First-principles data

WTiO4 (space group Cmmm), +1.12% shear deformation between [100] and [010]; PBE+U; DOS within ~0.2 eV of EF: 0.653 states/eV per atom; ΔE vs. the undeformed cell: 0.199 meV atom⁻¹; stress in shear: 0.498 GPa
niobium carbide (space group P-6m2); DFT-PBE; DOS within ~0.2 eV of EF: 0.819 states/eV per atom; average band velocity magnitude at EF: 3.659 10⁵ m/s
zirconium nitride (space group P63/mmc), under biaxial strain of -1% in the (11-20) plane; SCAN; DOS within ~0.2 eV of EF: 0.252 states/eV per atom; ΔE vs. the undeformed cell: 4.512 meV atom⁻¹; mean in-plane stress (negative in compression): -5.936 GPa
bismuth antimonide (space group F-43m); DFT (LDA); DOS within ~0.2 eV of EF: 0.510 states/eV per atom; average band velocity magnitude at EF: 5.784 10⁵ m/s; total energy with respect to the R3m structure: 343.3 meV atom⁻¹
HfNb2TaC4 (space group R3m); DFT-r2SCAN; DOS within ~0.2 eV of EF: 0.287 states/eV per atom
Ru2CoNi (space group P3m1); DFT-PBE; DOS within ~0.2 eV of EF: 1.226 states/eV per atom; spin polarization near the Fermi level: -23.06 %; largest atomic spin magnetic moment: 1.545 Bohr magnetons; Drude plasma energy ħω_p averaged over directions: 5.717 eV; in-plane Drude plasma frequency: 5.767 eV; Drude ħω_p (c-axis component): 5.615 eV
SiC (space group R3m); GFN1-xTB (tight binding) (remark: doubtful: it relaxed to a cell whose proportions differ from the given one's by over 8%); DOS within ~0.2 eV of EF: 0.240 states/eV per atom
Nb2S3Te (space group P3m1); PBE+D3(BJ); DOS within ~0.2 eV of EF: 0.961 states/eV per atom
ZrWN2 (space group R-3m), on the lattice of ZrTiN2; DFT-PBE; DOS within ~0.2 eV of EF: 0.446 states/eV per atom; average band velocity magnitude at EF: 6.441 10⁵ m/s
ThB6 (space group Pm-3m); r2SCAN+SOC; DOS within ~0.2 eV of EF: 0.207 states/eV per atom
TaW3Mo2 (space group Amm2), +6.75% shear deformation between [100] and [001]; DFT-r2SCAN; DOS within ~0.2 eV of EF: 0.415 states/eV per atom; ΔE vs. the undeformed cell: 29.03 meV atom⁻¹; stress in shear: 8.459 GPa
hcp silver; DFT-PBEsol; DOS within ~0.2 eV of EF: 0.289 states/eV per atom; average band velocity magnitude at EF: 12.95 10⁵ m/s
Mn3Co3Ga2N2 (space group Pmmm); DFT-PBEsol; DOS within ~0.2 eV of EF: 0.864 states/eV per atom; spin polarization near the Fermi level: -3.99 %; largest atomic spin magnetic moment: 1.048 Bohr magnetons
IrCo2 (space group P-3m1), pressure: 10 GPa; DFT-PBEsol (remark: not the ground state); DOS within ~0.2 eV of EF: 1.308 states/eV per atom; average band velocity magnitude at EF: 3.236 10⁵ m/s; spin polarization near the Fermi level: -13.71 %; largest atomic spin magnetic moment: 1.537 Bohr magnetons
NiAuRuAl (space group Pmmm), pressure: 9 GPa; SCAN; DOS within ~0.2 eV of EF: 0.789 states/eV per atom; average band velocity magnitude at EF: 2.726 10⁵ m/s
titanium arsenide (space group P63/mmc), +4.5% shear deformation between [1-100] and [11-20]; MS2; DOS within ~0.2 eV of EF: 0.403 states/eV per atom
InAlTe3 (space group P63/mmc); DFT-PBEsol (remark: doubtful); DOS within ~0.2 eV of EF: 0.189 states/eV per atom
In4BAsSb4 (space group R-3m); DFT-PBEsol; DOS within ~0.2 eV of EF: 0.507 states/eV per atom
alpha-tin (space group Fd-3m); DFT (LDA) (remark: doubtful); DOS within ~0.2 eV of EF: 0.051 states/eV per atom
Mo2CrN3 (space group P-3m1), pressure: 1.5 GPa; rSCAN; DOS within ~0.2 eV of EF: 0.480 states/eV per atom; spin polarization near the Fermi level: 19.62 %; largest atomic spin magnetic moment: 2.729 Bohr magnetons
TiMoN2 (space group P-6m2), under biaxial strain of -2% in the (10-10) plane; DFT-PBE; DOS within ~0.2 eV of EF: 0.372 states/eV per atom; average band velocity magnitude at EF: 2.176 10⁵ m/s; ΔE vs. the undeformed cell: 18.02 meV atom⁻¹; mean in-plane stress (negative in compression): -14.81 GPa
Pt4GeSi3 (space group Pm); WC; DOS within ~0.2 eV of EF: 0.231 states/eV per atom
Nb2Zr3N5 (space group R-3m); DFT-PBEsol; DOS within ~0.2 eV of EF: 0.373 states/eV per atom
epsilon-Hf3N2, under biaxial strain of +2% in the (0001) plane, other dimensions fixed; r2SCAN+rVV10; DOS within ~0.2 eV of EF: 0.251 states/eV per atom
Hf3Ru3BiAsP (space group P-6); DFT-PBEsol; DOS within ~0.2 eV of EF: 0.452 states/eV per atom
TaRu3 (space group Pm-3m); DFT-PBE; DOS within ~0.2 eV of EF: 1.155 states/eV per atom; average band velocity magnitude at EF: 4.570 10⁵ m/s
RhO2 (space group P42/mnm), on the lattice of RuO2; DFT-PBEsol; DOS within ~0.2 eV of EF: 0.598 states/eV per atom; Drude plasma energy ħω_p averaged over directions: 3.735 eV; in-plane Drude plasma frequency: 3.883 eV; Drude ħω_p (c-axis component): 3.420 eV; directionally averaged resistivity–mean free path product: 11.04 10⁻¹⁶ Ω m²; bulk resistivity × MFP, basal plane: 10.74 10⁻¹⁶ Ω m²
LaCu (space group Pm-3m); r2SCAN+rVV10; DOS within ~0.2 eV of EF: 0.779 states/eV per atom; average band velocity magnitude at EF: 5.674 10⁵ m/s
Hf2Ti2Si3Ge (space group Pm); DFT-PBEsol; DOS within ~0.2 eV of EF: 0.319 states/eV per atom
Ti3Co5 (space group Im-3m); DFT-PBE; DOS within ~0.2 eV of EF: 1.415 states/eV per atom; spin polarization near the Fermi level: -51.78 %; largest atomic spin magnetic moment: 0.811 Bohr magnetons
Ru3Ir (space group P-3m1); DFT-PBEsol; DOS within ~0.2 eV of EF: 0.806 states/eV per atom
Fe2Pt3Ni3 (space group P-4m2); DFT (LDA); DOS within ~0.2 eV of EF: 0.984 states/eV per atom; spin polarization near the Fermi level: -55.98 %; largest atomic spin magnetic moment: 2.985 Bohr magnetons